DFT results

When monoclinic Mo1 Pd10 V1 (space group C2/m, no. 12) is calculated with r2SCAN, the theoretical Eg is 0.0 eV.
When monoclinic As1 Bi1 Te3 (space group C2/m, no. 12) is calculated with HSE06+D3(BJ), the theoretical lowest direct bandgap is 0.225 eV.
When monoclinic Co6 Cu2 Ir1 Ru6 (space group Cm, no. 8) (+1.6% strain applied along the [001] axis) is calculated with PBEsol (remark: not the ground state; doubtful: two programs disagree under PBEsol), the net spin moment is 0.5 μB/atom.
We ran LDA on trigonal Al3 As2 Ga3 N4 (space group P3m1, no. 156) (constrained to the Ga3Al3N4P2 lattice) and found that its theoretical Eg is 0.0 eV.
When hexagonal Bi1 Co1 Sb1 Y6 (space group P-6, no. 174) ((10-10)-plane biaxial strain: +2%) is calculated with r2SCAN, the V/N is 28 Å3/atom.
When orthorhombic Cu3 Ni2 (space group Immm, no. 71) ((100)-plane biaxial strain: +1%) is calculated with PBEsol, the a-axis length is 2.460 Å, the b-axis lattice constant is 3.564 Å, the lattice parameter c is 12.56 Å, the density is 9.293 g cm⁻³, the mean nearest-neighbour distance is 2.460 Å and the shortest Ni nearest-neighbour distance is 2.460 Å.
We ran SOGGA11 on triclinic C14H22CuN4 (space group P-1, no. 2) (1 GPa) (remark: doubtful) and found that its electron band mass is 7.39 m0.
When tetragonal Cu1 Li1 Rb1 Se2 (space group I-4m2, no. 119) is calculated with PBEsol, the K0 is 31 GPa.